Computed values

[rVV10] TaBS (space group #166), on the lattice of TaBSe: calculated energy band gap = 0.00 eV
[PBEsol] CdBe4S2Se3 (space group #44): B_0 = 79 GPa
[HSE06] Mo2Zn2C (space group P63/mmc) (remark: doubtful: it includes the strain energy of another functional's geometry): E_f = 0.08 eV/atom
[rVV10] HfSe2 (hafnium diselenide) (space group #166): lowest ω_opt(Γ) (< 0 if imaginary) = 83.48 cm^-1
[PBEsol] Pb4CdSTe4 (space group #166), -0.8% biaxial strain in the (0001) plane: average volume per atom = 30.2 Å3/atom
[PBEsol] L12 Pt3Ag (space group Pm-3m), +1.6% biaxial strain in the (001) plane: DOS near E_F (about ±0.2 eV) = 0.916 states/eV per atom, average v_F = 4.242 10⁵ m/s, strain energy = 4.689 meV/atom, mean in-plane stress (negative in compression) = 2.916 GPa
[r2SCAN] cadmium mercury zinc selenide Cd2HgZnSe4 (space group #38) (remark: without LO-TO splitting): maximum zone-center phonon frequency (no LO-TO splitting) = 193 cm^-1
[HSE06] francium gold copper selenide FrAu2CuSe2 (space group #12): calculated energy band gap = 2.12 eV
[PET-OMat-S (machine-learned potential)] Ag2B2TeS2Se (space group #5): B_0 = 69 GPa
[HSE06] magnesium cadmium palladium silicide MgCdPd3Si (space group #160): DOS near E_F (about ±0.4 eV) = 0.212 states/eV per atom, Γ-point frequency of the computational cell's topmost phonon branch = 419.5 cm^-1
[PBEsol] In2AsPSe6Te2 (space group #1) (remark: doubtful): average high-frequency dielectric constant = 12.18, long-wavelength index of refraction (isotropic average) = 3.490
[PET-MAD-S 1.6 (machine-learned potential)] ZnCd4S2Te3 (space group R3m): B_0 = 46 GPa